Calculations on one H2O molecule in amorphous phase of LaAlO<sub>3</sub> (energetically preferred site in one glass model, centered 2.41 Å from the nearest atom of the unperturbed network, closest approach H–O at 1.53 Å) with rev-vdW-DF2 on r2SCAN+rVV10 geometries (remark: not checked against measurements; a learned potential made the glass; for the intact gas, which may also react with the glass) yield a solution energy (from the free gas, negative if bound) of -0.96 eV.

Calculations on nickel at the carbon position in ZrC (Fm-3m, no. 225) with RPBE on r2SCAN geometries (remark: not checked against measurements) yield a solution energy (against bulk Ni and diamond) of 2.90 eV.

Calculations on Ag on Al's site in NbAl3 (I4/mmm) (the lowest of the inequivalent sites, rich limits set by the pure elements or spontaneous vacancies, ignoring other compounds) with PBEsol on r2SCAN geometries (remark: not checked against measurements) yield a solution energy (Nb-rich, Ag from bulk Ag) of 0.29 eV and a solution energy (Al-rich, Ag from bulk Ag) of 0.86 eV.

Calculations on a single Sr impurity in porous organosilicate glass (SiCOH) with methyl groups numbering two-thirds of the Si atoms (charge state +2, E<sub>F</sub> at midgap, averaged over the lowest-energy site of each cell) with r2SCAN (remark: not checked against measurements; the glass is a bond-switching model) yield a solution energy (against bulk Sr) of -0.98 eV and a solution energy (against a free Sr atom) of -2.81 eV.

Calculations on an extra Rh atom in amorphous GeO2 (charge +1, Fermi level at mid-gap, mean over cells' lowest sites) with HSE06 on r2SCAN geometries (remark: not checked against measurements; a learned potential made the glass) yield a solution energy (against a free Rh atom) of -3.36 eV.

Calculations on an Li atom dissolved interstitially in amorphous Ru<sub>70</sub>Ta<sub>30</sub> (inserted into the largest voids, then relaxed, average over sites) with r2SCAN (remark: not checked against measurements; a learned potential made the glass) yield a solution energy (against bulk Li) of 0.42 eV and a solution energy at the easiest hop's saddle (against bulk Li) of 1.61 eV.

With r2SCAN+rVV10 on rescaled r2SCAN geometries, we obtain for O trapped at a vacancy of Ti in Ti2AlN (P63/mmc) (O next to 3 Al and 1 Ti, including the vacancy's formation, O taken from O2 gas, removed Ti referred to the pure element) (remark: not checked against measurements) a solution energy (without zero-point energy) of -0.28 eV and a solution energy (with zero-point energy from r2SCAN) of -0.24 eV.

With PBEsol on r2SCAN geometries, we obtain for an extra Ag atom in phosphosilicate glass with one P to eight Si (charge +2, Fermi level at mid-gap, mean over cells' lowest sites) (remark: not checked against measurements; the glass is a bond-switching model; charge or spin leaves the guest in some cells) a solution energy (against bulk Ag) of 5.14 eV and a solution energy (against a free Ag atom) of 2.05 eV.

Calculations on an excess Al atom dissolved in P-doped SiO2 glass with P:Si of 1:8 (charge state +2, E<sub>F</sub> at midgap, averaged over the lowest-energy site of each cell) with r2SCAN (remark: not checked against measurements; the glass is a bond-switching model) yield a solution energy (against bulk Al) of 1.15 eV.

With r2SCAN, we obtain for germanium at the molybdenum position in MoN (Pnma, no. 62) (Δμ<sub>i</sub> ≤ 0 and vacancy E<sub>f</sub> ≥ 0 as the only bounds on the rich limits, no limits from other compounds) (remark: not checked against measurements; the perfect host can distort, which makes this less sure) a solution energy (Mo-rich, Ge from bulk Ge) of 3.70 eV and a solution energy (N-rich, Ge from bulk Ge) of 2.67 eV.

With RPBE on r2SCAN geometries, we obtain for titanium at the hafnium position in HfC (Fm-3m, no. 225) (remark: not checked against measurements) a solution energy (against bulk Ti and bulk Hf) of 0.56 eV.

Calculations on one Ne atom in amorphous phase of Al<sub>3</sub>O<sub>3</sub>N (energetically preferred site in one glass model, centered 2.22 Å from the nearest atom of the unperturbed network, closest approach Ne–O at 2.39 Å) with PBE0-D3(BJ) on r2SCAN+rVV10 geometries (remark: not checked against measurements; a learned potential made the glass) yield a solution energy (from the free gas, negative if bound) of 0.77 eV.

With r2SCAN, we obtain for iridium at the silicon position in RhSi (Pnma, no. 62) (Δμ<sub>i</sub> ≤ 0 and vacancy E<sub>f</sub> ≥ 0 as the only bounds on the rich limits, no limits from other compounds) (remark: not checked against measurements; may not be converged with the cell's size) a solution energy (Rh-rich, Ir from bulk Ir) of 2.05 eV and a solution energy (Si-rich, Ir from bulk Ir) of 3.74 eV.

Calculations on an extra Au atom in organosilicate glass (SiCOH) with CH2 as a quarter of its bridges (charge -1, Fermi level at mid-gap, mean over cells' lowest sites) with r2SCAN+rVV10 on r2SCAN geometries (remark: not checked against measurements; the glass is a bond-switching model) yield a solution energy (against bulk Au) of 2.59 eV and a solution energy (against a free Au atom) of -1.23 eV.

With PBEsol on r2SCAN geometries, we obtain for an Mn atom dissolved interstitially in amorphous Si<sub>2</sub>N<sub>2</sub>O (charge state +2, E<sub>F</sub> at midgap, averaged over the lowest-energy site of each cell) (remark: not checked against measurements; a learned potential made the glass; the guest binds to a flaw of the glass in some cells) a solution energy (against bulk Mn) of 2.51 eV and a solution energy (against a free Mn atom) of -2.05 eV.

Calculations on yttrium at the aluminum position in AlRh (Pm-3m, no. 221) (Δμ<sub>i</sub> ≤ 0 and vacancy E<sub>f</sub> ≥ 0 as the only bounds on the rich limits, no limits from other compounds) with optB86b-vdW on r2SCAN geometries (remark: not checked against measurements) yield a solution energy (Rh-rich, Y from bulk Y) of -0.67 eV and a solution energy (Al-rich, Y from bulk Y) of 1.06 eV.